Compound & Symmetry & System & Theory & ΔE_H* (HSE06) [eV] & ΔE_N* (HSE06) [eV] & HSE06 adsorption energy of H relative to that of N [eV] \\
\hline
HfGe & Pnma, #62 & (410) face & the study of adsorption in HSE06 (starting from r2SCAN's structures) & -0.29 & -0.68 & 0.40 \\